Calculated properties

| formula | symmetry | theory | volume [Å3/atom] |
|---|---|---|---|
| orthorhombic ordered Ta1.5Nb2.5Pt | Amm2 | HISS | 17.3 |